First-principles data

As on Si's site near the interface of SiO2 on Si0.75Ge0.25(001) strained to Si (a-SiO2 side, 1.2 Å from interface 1, site with 4 O nearest neighbors) was studied in r²SCAN (remark: one site in one model; includes a wider rearrangement of the stack; the same calculation in HSE06 missed its lab check), where its E(+1/0) − EV, with EV of Si0.75Ge0.25 equals 0.06 eV.